Q: What does HSE06 give for F$_2$O$_4$PScZn (space group Pna2$_1$)?
A: The net moment is 0.0 μB per atom.